First-principles data

[DFT (PBEsol)] tetragonal Sr2TiSnO6 (I4/m, tetragonal), +1% (001) biaxial strain, out-of-plane dimension fixed: electron effective mass = 0.60 m₀
[r2SCAN+rVV10] monoclinic BaSnS2 (P21/c, monoclinic), -1% [010] uniaxial strain (remark: doubtful): electron effective mass = 0.85 m₀